Computed values

formula	symmetry	system	theory	remark	result
tetragonal (P42/nmc) Hf0.5Zr0.5O2 with Be on 3.12% of the cation sites and compensating vacancies on 1.56% of the O sites	-	clamped to the polar phase's (111) plane at 0% biaxial strain, in its own lowest orientation, one quasi-random Zr16Hf15BeO63 cell	HSE06 on r2SCAN+rVV10 geometries	not checked against measurements; the tetragonal cell is distorted, and is tetragonal only on average	calculated electronic band gap (counting any defect levels) 5.7 eV
gaseous V(OMe)2⁺	-	triplet, cation of: dimethoxovanadium	ωB97X-D3(BJ)	-	V–O distance (center to ligand) 1.712 Å; angle subtended at V by two O atoms 177 deg
suspended 4-cation-layer-thick TiO2 membrane cut parallel to the (101) plane of anatase (I41/amd)	-	double-sided adsorption, 2 NH3 per side per (2×1) cell of 39 Å²	one-shot HSE06 on r2SCAN+rVV10 orbitals and geometries	not checked against measurements; sensitive to the arrangement of H	ionisation energy minus that of the adsorbate-free film (taken from the bulk valence band edge, mean of both sides) -3.01 eV
Si(SiH3)2⁺ + H + 2e⁻ channel in electron ionization of gaseous SiH(SiH3)2	-	-	ωB97M-V//ωB97X-D3(BJ)	not checked against measurements	0 K thermochemical threshold energy 10.80 eV
amorphous In-Ga-Zn oxide (In:Ga:Zn = 2:1:1)	-	O atom (bonded to 3 In and 1 Ga; 3.26 Å from the defect) at an O vacancy holding two H (charge +2; as one H on metal and a hydroxyl; the missing O was bonded to 3 In; nearest metals In at 1.9 Å, In at 2.1 Å, In at 2.3 Å, In at 3.1 Å and Ga at 3.3 Å)	DFT-r2SCAN	not checked against measurements; a learned potential made the glass; without the cell's charged background, about 0.2 eV higher per unit of positive charge; with the core hole its sign may differ	initial-state O 1s core-level shift (CLS) from the mean O binding energy in the defect-free film 0.72 eV; defect-induced initial-state shift in the O 1s binding energy of the same atom 0.12 eV
gaseous HfF4	-	at 10 Pa with 100 Pa N2 as the bath gas	PBE0-D3(BJ)	not checked against measurements	log10 of the equilibrium share of formula units existing as monomer at 100 °C -0.3; log10 of the equilibrium share of formula units existing as monomer at 200 °C 0.0; log10 of the equilibrium share of formula units existing as monomer at 300 °C 0.0; log10 of the equilibrium share of formula units existing as monomer at 400 °C 0.0
pristine TiN(100)	-	reaction Mo(NtBu)2(NMe2)2 → Mo(NtBu)2(NMe2)* + NMe2* (Mo(NtBu)2(NMe2)2 = bis(tert-butylimido)bis(dimethylamido)molybdenum) at a full inhibitor layer of butanethiol (bound by BuSH → C4H9S* + ½ H2; 5.6 per nm²), A = 1.78 nm² per cell	optB88-vdW//r2SCAN+rVV10	not checked against measurements; a surface atom is drawn up, over an unknown barrier; from a constrained structure, not a true saddle; its electronic state is in doubt; the reference layer relaxed to a lower form	apparent activation energy relative to the separated reactants 5.30 eV; barrier height measured from the adsorbed state 6.13 eV; transition-state destabilization by the inhibitor (positive if raised), inhibited minus uninhibited surface at their respective best sites 7.93 eV
GaMg2	P-62c	crystal structure from r2SCAN	DFT-r2SCAN	-	Sharvin conductance per unit area through the (0001) plane 0.432 ×10¹⁵ S/m²; Sharvin conductance per unit area through the (10-10) plane 0.304 ×10¹⁵ S/m²; Sharvin conductance per unit area through the (11-20) plane 0.303 ×10¹⁵ S/m²; Sharvin conductance per unit area through the (10-11) plane 0.395 ×10¹⁵ S/m²
ordered Hf0.5Zr0.5O2	Pc	point defect V_Zr, polar orthorhombic phase, Hf and Zr in alternate (001) planes, charge -4, atom: O with 1 Hf at 1.97 Å and 1 Zr at 1.98 Å, 2.2 Å from the defect	HSE06 ΔSCF on r2SCAN geometries	such values missed their lab check	O 1s binding energy shift with respect to the corresponding site in the pristine bulk -1.50 eV; O 1s XPS chemical shift vs. the mean of all oxygen sites in the defect-free crystal -1.73 eV
CH3CHC adsorbate on Ni-terminated δ-Ni2Si(100) (lattice axes b < a < c)	-	-	RPBE//rev-vdW-DF2	the same calculation in rev-vdW-DF2 missed its lab check	E_f (vs. CH4(g), H2(g)) 3.72 eV
wurtzite AlN co-doped with In (12.5% of cation sites) and Gd (12.5% of cation sites)	-	zero stress, one Al36In6Gd6N48 special quasirandom structure (SQS)	DFT-PBEsol	the same calculation in r2SCAN+rVV10 missed its lab check	ion-clamped dielectric constant perpendicular to c 5.44; ε_∞ parallel to c 5.65
amorphous Si2N2O with 1.7 NH2, 3.4 OH and 3.4 NH per nm²	-	reaction O-H* + SiHCl3 → O-SiHCl2* + HCl, 1.18 nm² cell	ωB97M-V//r2SCAN+rVV10	not checked against measurements; its edge-sharing tetrahedra may be unusually reactive; one patch of a glass that a learned potential made; the slab has a lower form	reaction energy including product desorption, relative to the separated reactants -0.62 eV
m-HfO2	-	point defect N_i, μ_tot(q = -1) = 0 μB, μ_tot(q = -2) = 1 μB	DD-r2SCAN + one-dimensional multiphonon theory with HSE06 coupling	a lower electronic state was found; one charge is never the lowest (negative U); one vibration describes it poorly; from an extrapolated curve; such values missed their lab check badly, and real capture can be far faster	direct MPE electron capture cross section at 300 K (initial charge -1) 6.4e-22 cm²
aqueous oxidation of the Si-H bond of Si-H on the dimer of a nine-atom cage cut from Si(100) and capped with H (a cluster model of silicon) by HO2⁻	-	microsolvated by 3 additional H2O, c(etchant) = 1 mol/L, oxidation in multiple steps	r2SCAN-D4/SMD//B3LYP-D4	this method missed its lab check	Gibbs energy of activation at 25 °C taken as the largest increase from the reactants or any preceding minimum 36.2 kJ mol⁻¹; log10 of the pseudo-first-order Eyring rate constant per bond in s⁻¹ at 25 °C and 1 mol/L etchant 6.4
monolayer MoS2 + 2.9 Cl/nm² adsorbed	-	reaction 1/2 Cl2(g) → Cl(surface), surface area of 1.40 nm² per cell	r2SCAN+rVV10	not checked against measurements; a rebuilt layer, which a real surface needn't reach; this coverage is unstable against its neighbours, or a lower structure was missed	avg. reaction energy, zero to current coverage 0.44 eV
β-Si3N4(0001), surface coverage 6.0 NH2 nm⁻² and 6.0 NH nm⁻²	-	reaction N-H* + WF6 → N-WF5* + HF (first ligand exchange), A = 1.50 nm² per surface cell	r2SCAN+rVV10	this method missed its lab check on barriers; other bonds change too	ΔE‡ (from the adsorbed state) 1.03 eV; TS energy vs. separated reactants -0.05 eV; E_b,rev referenced to the adsorbed products 0.65 eV; overall kinetic barrier for reaction and desorption (largest cumulative climb between any state and a later one) 1.03 eV